DFT results

melt-quenched amorphous Ge–As–Te–S (11.5 at.% Ge, 24 at.% As, 25.8 at.% Te and 38.7 at.% S) | r2SCAN+D3 (remark: a learned potential made the glass) | formation energy -0.0651 eV/atom
melt-quenched amorphous Ge–Sb–S (19 at.% Ge, 14 at.% Sb and 67 at.% S) | r2SCAN+D3 (remark: a learned potential made the glass) | formation energy -0.233 eV/atom
melt-quenched amorphous Ge–Te–Se (27 at.% Ge, 59.9 at.% Te and 13.1 at.% Se) | r2SCAN+D3 (remark: a learned potential made the glass) | formation energy 0.0227 eV/atom
amorphous As27Si18S55 | r2SCAN+D3 (remark: a learned potential made the glass) | formation energy -0.363 eV/atom
melt-quenched amorphous Si-Al-La-O-N (cation ratio Si:Al:La = 54:24:22, N/(N+O) = 0.2) | DFT-r2SCAN (remark: a learned potential made the glass) | formation energy -2.742 eV/atom
amorphous Ge29Si15Se56 | r2SCAN+D3 (remark: a learned potential made the glass) | formation energy -0.234 eV/atom
amorphous Ge32.5Ga15S52.5 | r2SCAN+D3 (remark: a learned potential made the glass) | formation energy -0.359 eV/atom
melt-quenched amorphous Ge–As–Te (7 at.% Ge, 27 at.% As and 66 at.% Te) | r2SCAN+D3 (remark: a learned potential made the glass) | formation energy 0.100 eV/atom
amorphous As27Si20S53 | r2SCAN+D3 (remark: a learned potential made the glass) | formation energy -0.354 eV/atom
melt-quenched amorphous Ga–As–Te–Se (10 at.% Ga, 40 at.% As, 5 at.% Te and 45 at.% Se) | r2SCAN+D3 (remark: a learned potential made the glass) | formation energy -0.123 eV/atom
amorphous Si18Se53.3S28.7 | r2SCAN+D3 (remark: a learned potential made the glass) | formation energy -0.233 eV/atom
amorphous Si35Mg34Al25Ti6 oxynitride with 40% N | DFT-r2SCAN (remark: a learned potential made the glass) | formation energy -2.202 eV/atom
amorphous Si80La20 oxide | DFT-r2SCAN (remark: a learned potential made the glass) | formation energy -3.072 eV/atom